Calculated properties

Calculations on EuHfF₇ [P2₁/m, No. 11] with r2SCAN+rVV10 yield a mass density of 5.35 g/cc, a ΔE vs. competing phases of 54 meV per atom and a crystal binding energy relative to isolated atoms of 5.74 eV per atom.